Calculations on (tert-butyl)(dimethylamino)dimethylsilane adsorbed on methylated a-SiO₂ representing SiOCH, with surface densities of 2.8 nm⁻² for Si-CH₃ and 1.4 nm⁻² for OH (slab cell with a surface area of 1.45 nm²) with r²SCAN+rVV10 (remark: one patch of a glass that a learned potential made; the slab may have a lower form) yield a supercell dipole moment change due to adsorption, positive when the positive end points to the vacuum of 0.37 e Å, a zero-point energy correction to the adsorption energy of 0.06 eV and an adsorption entropy ΔS_ads at 250 °C and 1 bar, harmonic approximation of -212 J/(mol K).